Formula	Symmetry	Case	Theory	Remark	Result
Cs4BaMnTe4 (cesium barium manganese telluride)	I-4, no. 82	-	PBE	-	enthalpy of formation -0.97 eV/atom
TiCoOsGa intermetallic	F-43m, no. 216	-	r²SCAN	-	magnetization M 0.00 μB per atom
HgSO4	Pmn21	-	PBE	-	magnetization M 0.00 μB per atom
K2TlAgF6 (potassium thallium silver fluoride)	P21/c, no. 14	-	r²SCAN	-	crystallographic density Dx 4.88 g/cm3; decomposition energy (negative if stable) 22 meV/atom; cohesive energy per atom 3.48 eV/atom
Pb2Fe5O9 (lead iron oxide)	C2/m, no. 12	-	r²SCAN+U	-	largest atom-resolved magnetic moment 3.93 Bohr magnetons; Js 0.00 T; energy change from FM to the most stable non-FM ordering -157.4 meV per magnetic atom
HfMoSn4	P4/nbm	-	r²SCAN	-	calculated band gap 0.00 eV
NbRhB	Pnma	-	r²SCAN	-	volume per atom 12.3 Å^3/atom
FeGeAs2	I-42d	-	r²SCAN	-	crystallographic density Dx 5.21 g/cm3
LiNi2AlO4 (lithium nickel aluminum oxide)	I4/mmm, no. 139	-	r²SCAN+U	-	enthalpy of formation -2.08 eV/atom
LiAgTe2F10	P-1	-	DD-r²SCANH with spin-orbit coupling	-	DD-r2SCANH minimum direct gap minus fundamental gap 0.03 eV
PrMnCo4 intermetallic	Cmmm, no. 65	-	r²SCAN	4f moments left out	largest atom-resolved magnetic moment 3.71 Bohr magnetons; Js 1.26 T; modulus of the electron spin polarization P(EF) 57 %; energy change from FM to the most stable non-FM ordering 85 meV per magnetic atom
Hf2Ni2Sn intermetallic	P4/mbm, no. 127	-	r²SCAN	-	enthalpy of formation -0.57 eV/atom
NaAg5F4 (sodium silver fluoride)	I4mm, no. 107	-	HSE06	-	enthalpy of formation -1.08 eV/atom
MnOs intermetallic	Pnma, no. 62	double counting: following, kelvin: 600	PBEsol+DMFT at 600 K	-	proportion of states on the magnetic ions at the poorer edge of the DMFT band gap, defined as 0 if the gap is absent or set by a broad band 0.0 %
As4 Br2 S5	P1, no. 1	-	r²SCAN+D4	-	enthalpy of formation -0.09 eV/atom
cubic potassium trichlorostannate	-	-	HSEsol	-	volume per atom 33.1 Å^3/atom
MgSO3·5H2O	P1	no spin	r²SCAN+rVV10	-	crystallographic density Dx 1.97 g/cm3; cohesive energy per atom 3.86 eV/atom
CsK5Te3 (cesium potassium telluride)	P3m1, no. 156	-	r²SCAN+rVV10	-	volume per atom 47.1 Å^3/atom
MnSO3·H2O	Ama2, no. 40	-	r²SCAN+U	-	magnetization M 0.00 μB per atom
Rb2ReF6 (rubidium rhenium fluoride)	P-3m1, no. 164	-	r²SCAN	-	bulk modulus B0 30 GPa
pyrochlore Lu2Ti2O7	Fd-3m	-	HSE06	-	enthalpy of formation -3.45 eV/atom
Sr2InTcO6	P4/m	-	r²SCAN	-	magnetization M 0.00 μB per atom
KLa2IrO6	P21/c	-	r²SCAN	-	magnetization M 0.00 μB per atom
Rb2PdSe2 (rubidium palladium selenide)	Immm, no. 71	-	HSE06	-	calculated direct gap Eg^dir 2.48 eV
CoNi14In7 intermetallic	Amm2, no. 38	temperature: 800	PET-OMat, by classical dynamics at 300 K	-	αL(300 K) from MD with a universal MLIP 15.8 10⁻⁶/K
BaAl2 intermetallic	Imma, no. 74	-	PBE	-	magnetization M 0.00 μB per atom
RbAu3S2 (rubidium gold sulfide)	Cmcm, no. 63	-	r²SCAN+rVV10	-	calculated band gap 2.18 eV
Cs2Ru2O9 (cesium ruthenium oxide)	R-3m, no. 166	-	r²SCAN	-	magnetization M 0.00 μB per atom
Au1 Cl1 Hg1 S1	P21/m, no. 11	-	r²SCAN+D3	-	enthalpy of formation -0.39 eV/atom
magnesium tellurite (MgTeO3)	P63mc, no. 186	-	r²SCAN+rVV10	-	volume per atom 14.4 Å^3/atom
Li6Zn4O7	R3	-	r²SCAN	-	enthalpy of formation -1.80 eV/atom
BaYCuCoO5	P4mm	-	r²SCAN	-	crystallographic density Dx 6.28 g/cm3; decomposition energy (negative if stable) 16 meV/atom; cohesive energy per atom 5.51 eV/atom